We ran PBEsol on AgBaO2 in Cmmm (remark: doubtful: it relaxed to a cell whose proportions differ from the given one's by over 8%) and found that its B_0 is 97 GPa.

When a Na(Cr) center (12-fold site) in A15 Cr (1 out of 32) is calculated with PET-MAD-S 1.6 (machine-learned potential), the substitutional energy is 4.3 eV.

We ran r2SCAN+SOC on the (11-20) surface of CrIr in P-6m2 (4.0 Å film) and found that its density of electronic states g(E) within roughly 0.2 eV on either side of the Fermi level is 1.000 states/eV per atom, its largest atomic spin magnetic moment is 3.956 μ_B and its maximum absolute local orbital moment is 0.129 μ_B.

We ran HSE06 on Ga3AlMn3YO12 in R-3 (remark: not the ground state) and found that its mass per unit volume is 5.820 g/cm3, its average distance from each atom to its closest neighbor is 1.946 angstrom, its a-axis lattice constant is 10.31 angstrom, its c-axis lattice parameter is 6.335 angstrom, its mean Al–neighbor distance (6 nearest neighbors) is 1.908 angstrom and its mean Ga–neighbor distance (6 nearest neighbors) is 1.963 angstrom.

We ran r2SCAN on B substituting for N (next to 3 Mo and 3 Zr) in ZrMoN2 in Pnma (1 in 16) and found that its density of electronic states g(E) within roughly 0.4 eV on either side of the Fermi level is 0.251 states/eV per atom.

When a Mg(Zr) center (7-fold site) in Zr5Te4 in I4/m (1 out of 15) is calculated with PBEsol, the density of electronic states g(E) within roughly 0.4 eV on either side of the Fermi level is 0.655 states/eV per atom.

We ran HSE12 on In3Zr5 (110) in Fmmm (10.2 Å thin film) (remark: doubtful: it includes the strain energy of another functional's geometry) and found that its E_surf is 1.5 J m⁻².

We ran HISS+SOC on SnGe3Se3Te in R3m and found that its calculated energy band gap is 0.4 eV.

We ran r2SCAN on a Be(Mg) center in Zn4HgMgTe6 in P3m1 (1 out of 4) and found that its a-axis lattice constant is 4.382 angstrom, its c-axis lattice parameter is 21.69 angstrom, its average distance from the impurity site to the 4 nearest atoms is 2.503 angstrom and its relative change in volume per atom is -1.599 %.

When a neutral V(Zr) center (site 1 of 2) in ordered Zr0.75Ti0.25N in Cmmm (calculated in a cell of 32 atoms) is calculated with PBEsol, the density of electronic states g(E) within roughly 0.4 eV on either side of the Fermi level is 0.325 states/eV per atom.

We ran PET-OMat-S (machine-learned potential) on a Si(Al) center in AlTi7 in Fm-3m (1 out of 4) and found that its substitutional energy is -0.7 eV.

We ran r2SCAN on a neutral Ir(Sc) center in Ga3Ir2Sc3 in P31m (calculated in a cell of 24 atoms) and found that its density of electronic states g(E) within roughly 0.4 eV on either side of the Fermi level is 0.560 states/eV per atom.

When CuBa2Si2O7 in P-421m is calculated with AM05+U, the largest atomic spin magnetic moment is 0.767 μ_B.

We ran HSE06 on BiSn2Ag (010) in P21/m (13.0 Å thin film) (remark: doubtful: it includes the strain energy of another functional's geometry) and found that its E_surf is 0.6 J m⁻².

When a neutral O(i) center in Zn6MgO7 in Imm2 (28-atom supercell, referenced to the pure elements) is calculated with optB88-vdW (remark: doubtful: it includes the strain energy of another functional's geometry), the formation enthalpy is 1.4 eV.

We ran PBEsol on Au2Pt7 in P-31m and found that its formation enthalpy is 0.0 eV/atom.

We ran PBEsol on half-Heusler NiErSb (110) (6.6 Å thin film) and found that its work function φ is 3.7 eV.

When AgScSrSSe2 in Cmcm is calculated with PBEsol, the hole effective mass (harmonic mean over directions) is 0.366 m₀, the G_VRH is 32.31 GPa, the E_VRH is 81.99 GPa, the Γ-point frequency of the computational cell's topmost phonon branch is 287.8 cm-1, the Poisson's ratio (Hill) is 0.269 and the longitudinal wave speed c_L in a polycrystal is 4.356 km s⁻¹.

When a Zn(Ag) center in Ag2Au10Ca in P-1 (1 out of 4) is calculated with HISS, the density of electronic states g(E) within roughly 0.4 eV on either side of the Fermi level is 0.227 states/eV per atom.

When Al7Cu2Ag5 in P-6m2 is calculated with PET-OMAD-S (machine-learned potential), the B_0 is 112 GPa.

When In6Ir4Sr (001) in I-42m (15.0 Å thin film) is calculated with PBEsol, the E_surf is 1.4 J m⁻².

We ran PBEsol+D3(BJ) on Al2Si2O7 (010) in P21/c (14.0 Å thin film) and found that its ionisation energy is 7.9 eV.

We ran HSE06 on Na2K3RbAs2 in P3m1 and found that its calculated lowest direct bandgap is 0.684 eV.

We ran LDA on Sn substituting for Al in H6AlO4I in C2/c (1 in 4) (remark: doubtful: it includes the strain energy of another functional's geometry) and found that its substitutional energy is 6.3 eV.